| crystal | case | functional | remark | Te 3d binding energy shift with respect to the pristine bulk [eV] |
|---|---|---|---|---|
| cubic cadmium(II) telluride | complex of a Te vacancy defect and Na incorporated on the Cd sublattice, charge +1, atom: Te with 3 Cd at 2.79 to 2.81 Å and 1 Na at 2.95 Å, 3.0 Å from the defect | HSE06 ΔSCF on r²SCAN geometries | such values missed their lab check, which had only other elements | -0.14 |